Simulation summary

GGA-PBEsol gives Zn3WN4 in I-42m (remark: doubtful) a hole mass (harmonic mean over directions) of 0.833 m_e.
LDA gives cubic NbRuBi in F$\bar{4}$3m a hole mass (harmonic mean over directions) of 0.642 m_e.
GGA-PBEsol gives hexagonal K$_2$ZrH$_6$ in P$\bar{6}$2m a hole mass (harmonic mean over directions) of 2.704 m_e, a shear modulus (Hill average) of 23.69 GPa, a Young's modulus (Hill average) of 58.83 GPa, an elastic constant C11 of 66.92 GPa and an elastic constant C12 of 22.98 GPa.
r²SCAN predicts that orthorhombic MgLaNO in Pmc2$_1$ (remark: doubtful) has a hole mass (harmonic mean over directions) of 1.139 m_e.